DFT results

TiZrS₂Se₂ (space group P3m1, no. 156) by r²SCAN+rVV10 → harmonic mean of the directional hole effective masses 0.202 m0, G_VRH 25.66 GPa, Hill Young's modulus EH 62.62 GPa, C11 132.1 GPa, C12 29.57 GPa
Zr₂CaSrO₆ (space group P4/mmm, no. 123) by PBE (remark: doubtful) → harmonic mean of the directional hole effective masses 1.303 m0
AlGa₂InO₆ (space group Cm, no. 8), under 12 GPa pressure by PBE (remark: doubtful) → harmonic mean of the directional hole effective masses 3.073 m0
vacancy-ordered double perovskite SnCs₂Cl₆, uniaxial [001] strain of +0.8% by LDA (remark: doubtful) → harmonic mean of the directional hole effective masses 1.311 m0
GeSi₃O₈ (space group C2/m, no. 12) by r²SCAN → harmonic mean of the directional hole effective masses 1.244 m0
InCu₂ScO₄ (space group P3̄m1, no. 164) by PBE+U+D3(BJ)-ATM (remark: doubtful) → harmonic mean of the directional hole effective masses 2.157 m0
CdS (space group P3m1, no. 156), +3% (0001) biaxial strain by PBEsol → harmonic mean of the directional hole effective masses 0.326 m0, E_strain 12.81 meV/atom, mean in-plane stress σ∥ (positive = tensile) 2.878 GPa; vs measured: unstrained CdS (phase not stated): hole mass 0.8 m_e (weighted average)
Mg₄GeSiO₈ (space group P3m1, no. 156) by r²SCAN → harmonic mean of the directional hole effective masses 3.851 m0
TaAgO₃ (space group R3̄c, no. 167) by PBE → harmonic mean of the directional hole effective masses 1.845 m0
Zn3Te2S (space group Cmc21) by mBJ → harmonic mean of the directional hole effective masses 0.451 m0
alpha-TeVO4 (space group P21/c) by PBE (remark: doubtful) → harmonic mean of the directional hole effective masses 3.442 m0
Si₂GeO₆ (space group C222, no. 21), +2% (100) biaxial strain by PBEsol (remark: doubtful) → harmonic mean of the directional hole effective masses 2.669 m0